We ran HSE on a fluorine substitutional (F_C) in cubic C (Fd-3m) (chemical potentials referenced to the elemental phases) (remark: not checked against measurements) and found that its defect formation enthalpy with the Fermi energy at midgap is 7.30 eV, its most stable charge state with the Fermi level at midgap is 0.00 e, its defect formation energy at the valence band maximum (q = +1) is 6.12 eV, its defect formation energy at the valence band maximum (q = 0) is 7.30 eV and its defect formation energy at the valence band maximum (q = -1) is 10.80 eV.
We ran transition-state theory on r2SCAN+rVV10 on one H2O molecule in amorphous SiCN:H dielectric whose H atomic fraction is 21% (represented by Si46N32C26H28) (one simulation cell's bottleneck, Si4C3N1 ring, centered 1.4 Å from the closest atom of the pristine glass, closest contact H···C = 1.51 Å) (remark: not checked against measurements; the glass is a bond-switching model; for the intact gas, which may also react with the glass; a lower path may be missing; uncertain by an order of magnitude or more; a real film may be far more permeable) and found that its log10 permeability coefficient (mol m⁻¹ s⁻¹ Pa⁻¹) for that cell at 200 °C, dilute gas is -74.2 and its log10 permeability coefficient (mol m⁻¹ s⁻¹ Pa⁻¹) for that cell at 400 °C, dilute gas is -57.2.
We ran dielectric-dependent range-separated hybrid r2SCAN on Mo_ad on free-standing ML phosphorene and found that its stable charge state at midgap Fermi level is 0.00 e, its most positive stable charge state is 1 e and its stable charge state, min. is -1 e.
When an O atom (bonded to 2 Ga and 1 Zn; 2.68 Å from the defect) at interstitial H (charge -1; as H on metal; nearest metals Ga at 1.6 Å, Zn at 2.1 Å, Ga at 2.6 Å, Zn at 2.7 Å and Ga at 3.1 Å) in non-crystalline In–Ga–Zn oxide with [In]:[Ga]:[Zn] = 1:1:2 is calculated with r²SCAN (remark: not checked against measurements; a learned potential made the glass; usually not the lowest form at this charge; without the cell's charged background, about 0.2 eV higher per unit of positive charge; with the core hole its sign may differ), the initial-state oxygen 1s core-electron binding energy minus its mean value in the film without defects is -0.01 eV and the initial-state chemical shift of the O 1s XPS binding energy from the same atom's defect-free value is -0.22 eV.
When gaseous Si(iPr)F3 (name: trifluoro(isopropyl)silane) is calculated with ωB97M-V//ωB97X-D3(BJ) (remark: not checked against measurements), the ionization energy without geometry relaxation is 11.35 eV and the adiabatic ionization energy is 10.24 eV.
When the band of the torsion of SiH bonded to Si (mixed with the wag of H bonded to two Si; one mode per cell) at the reacting site after the step Si2H5* → SiH* + SiH4(g) (at two bonded surface atoms (Si-Si2H5 and Si-H)) on Si(110) with adsorbed H covering the rest of the surface (cell area 1.3 nm²) is calculated with GGA-PBEsol (remark: not checked against measurements; the product may have lower forms; less sure, as it couples to atoms that were held), the integrated IR absorption intensity per cell, polarised along the surface normal is 0.0 km/mol.
We ran r2SCAN+rVV10 on a Zn atom (bonded to 2 C, and to 3 Mo of the surface) of intact adsorbed ZnEt2 on O-covered Mo(110) (0.50 ML, threefold sites, 2×1) (coverage 0.89 × 10¹⁴ cm⁻²) (remark: at best metastable, as a reacted form is lower) and found that its d_min(Zn–C) is 1.97 Å, its longest Zn–C bond length is 2.06 Å, its min. Zn-Mo bond length (to surface) is 2.71 Å, its maximum bond length r_max(Zn–Mo_surf) is 2.91 Å and its vertical distance above the highest heavy atom of the adsorbate-free surface is 1.1 Å.
When hydroxylated rutile SnO2(110), with 4.7 terminal OH and 4.7 bridging OH per nm², after adsorbing 4.7 HCl per nm² (1.29 nm² surface cell) is calculated with r2SCAN+rVV10 (remark: from a provisional projection; sensitive to the slab's thickness), the pre-modification mean ICOHP of the back bonds to O that survive, at surface Sn that becomes bonded to 1 added Cl is -4.54 eV and the average Sn-O back-bond ICOHP after surface modification (unbroken bonds, surface Sn with 1 added Cl) is -4.51 eV.
We ran LAK on r2SCAN geometries on a Ga atom (neighbours O at 1.80, 1.85, 1.85 and 1.88 Å; nearest metal In at 3.03 Å; 2.51 Å from the defect) at interstitial H (charge 0; as H on metal; nearest metals Zn at 1.6 Å, Ga at 2.5 Å, Zn at 2.8 Å, Ga at 3.0 Å and In at 3.2 Å) in amorphous In-Ga-Zn oxide (In:Ga:Zn = 1:3:2) (remark: a learned potential made the glass; the structure isn't a minimum in HSE06; this form is never the stable one in HSE06) and found that its N_s↑ − N_s↓ in the atom's PAW sphere is -0.001 electrons, its l = 1 projected spin population in the atom's PAW augmentation sphere is -0.002 electrons and its d component of the site-projected spin magnetisation (PAW sphere) is 0.000 electrons.
When the gas-phase dissociative electron attachment e⁻ + AlCl3(NCMe) → AlCl2(NCMe) + Cl⁻ (NCMe: acetonitrile) is calculated with B2GP-PLYP-D3(BJ)//ωB97X-D3(BJ) (remark: not checked against measurements), the thermochemical onset at 0 K is 1.78 eV.
We ran r2SCAN ΔSCF on HSE06 geometries on an O atom (bonded to 1 In at 2.05 Å and 2 Hf at 2.06 to 2.16 Å; 0.3 Å into the amorphous In3GaZn2O8 from the interface) in a stack of HfO2 on In3GaZn2O8 (both amorphous) (remark: atoms' shifts narrowly missed their lab check; one small model of the interface) and found that its O 1s BE shift (reference: mean peak position inside the amorphous In3GaZn2O8 film) is -0.53 eV.
When yttrium replacing lanthanum (Y_La) in hexagonal La2O3 (total magnetic moment 0 μB for q = 0 and 1 μB for q = -1) is calculated with r²SCAN (remark: one charge would lose its carrier to a band; the host also self-traps holes; such values missed their lab check), the luminescence band width at 0 K for capture of a hole by the defect with charge -1 is 0.46 eV.
When the reaction O-SiH2(NHtBu)* + H2O → O-SiH2(OH)* + tBuNH2 (co-reactant's ligand exchange; following O-H* + SiH2(NHtBu)2 → O-SiH2(NHtBu)* + tBuNH2; the grafted Si is bonded to one O of the surface) on amorphous InGaZnO4 with 6.9 OH per nm² (1.16 nm² cell) is calculated with r2SCAN+rVV10 (remark: not checked against measurements; one patch of a glass that a learned potential made), the pre-reaction adsorption energy, negative when bound is -0.71 eV, the energy of reaction between isolated reactants and isolated products is -0.41 eV, the product-complex energy relative to the separated reactants (products adsorbed, not yet desorbed) is -1.03 eV and the product desorption energy is 0.61 eV.
When a surface N atom (bonded to 4 Ga; 2.8 Å below the surface's top heavy atom; one of 12 alike) of GaN(0001) slab with three Cl adatoms per four first-layer Ga atoms is calculated with PBEsol ΔSCF on r2SCAN+rVV10 geometries (remark: its lab check passed, but had no case like this; the slab has an unscreened polarization field), the N 1s core-electron binding energy (CEBE) relative to vacuum after calibration to a single measured line is 403.57 eV.
We ran PBEsol ΔSCF on r2SCAN+rVV10 geometries on an O atom (in C5MoO5; bonded to C; O-C 1.15 Å; one of 2 alike) of reacted Mo(CO)6 (split into C5MoO5 (on Ir and O) and CO (on Ir)) on Ir(111)-(2×2) with 0.25 ML of O in fcc sites (coverage 0.98 × 10¹⁴ cm⁻²) (remark: its lab check passed, but had no case like this; other products may be lower) and found that its O 1s core-level binding energy (CLBE, Fermi-level reference, aligned to one measured peak) is 531.84 eV.
We ran PBEsol on r2SCAN+rVV10 geometries on a free-standing (101) slab of tetragonal (P42/nmc) Hf0.5Zr0.5O2 with 6 cation layers (indexed on a 3.6 × 3.6 × 5.2 Å cell, Hf and Zr in alternate planes, bare, doped with 1 Sr for Hf and 1 O vacancy per 45 Å² cell, dopants in the outermost cation layer) (remark: the same calculation in r2SCAN+rVV10 missed its lab check; the doped film is only metastable; the doped film is only metastable with the dopants in the middle) and found that its segregation energy from the film's middle (negative if favorable) is -3.005 eV per Sr.